{"formula": "ordered Sr0.5Ca0.5HfO3", "sg": "I-42m", "case": "-3.6% biaxial strain in (001), no Poisson relaxation", "xc": "DFT (r2SCAN)", "avg. NN distance r_NN [Å]": 2.120, "shortest Hf–neighbor distance in the first coordination shell [Å]": 2.022, "longest Hf–neighbour distance in the first coordination sphere [Å]": 2.063}
{"formula": "CsSnBrI2 perovskite", "sg": "P4/mmm", "case": "+1.5% biaxial strain in (001), no Poisson relaxation", "xc": "DFT (r2SCAN)", "avg. NN distance r_NN [Å]": 3.297, "shortest I–neighbor distance in the first coordination shell [Å]": 3.179, "longest I–neighbour distance in the first coordination sphere [Å]": 3.179}
{"formula": "ScBP2", "sg": "C2/m", "case": "on the lattice of AlBP2", "xc": "DFT (PBE)", "avg. NN distance r_NN [Å]": 2.081, "mean first-shell distance ⟨R⟩ for the Sc site [Å]": 2.642}
{"formula": "Al12 Mo1 Ta1 Ti2", "sg": "P4/mmm", "case": "shear strain of +4.5% between the [110] and [001] directions", "xc": "DFT (r2SCAN)", "avg. NN distance r_NN [Å]": 2.684, "shortest Ta–neighbor distance in the first coordination shell [Å]": 2.692, "longest Ta–neighbour distance in the first coordination sphere [Å]": 2.914}
{"formula": "ordered Zn0.5Cd0.5O", "sg": "Cm", "case": "+2% biaxial strain in (010), no Poisson relaxation", "xc": "DFT (PBE)", "avg. NN distance r_NN [Å]": 2.077, "shortest Zn–neighbor distance in the first coordination shell [Å]": 1.997, "longest Zn–neighbour distance in the first coordination sphere [Å]": 2.077}
{"formula": "Co3 Nb1", "sg": "Pm-3m", "case": "lattice parameters set to NbRu3 values", "xc": "DFT (PBE)", "avg. NN distance r_NN [Å]": 2.752, "⟨d⟩ from the Co site to its 12 NNs [Å]": 2.752}
{"formula": "Ge6 Se5 Te1", "sg": "Cm", "case": "+2.4% strain along [001], no Poisson relaxation", "xc": "DFT (PBEsol)", "avg. NN distance r_NN [Å]": 2.670, "shortest Te–neighbor distance in the first coordination shell [Å]": 2.811, "longest Te–neighbour distance in the first coordination sphere [Å]": 3.014}
{"formula": "Sn3Se2", "sg": "P21/m", "case": "on the lattice of Sn3Te2", "xc": "DFT (PBE)", "avg. NN distance r_NN [Å]": 2.830, "⟨d⟩ from the Se site to its 5 NNs [Å]": 3.032}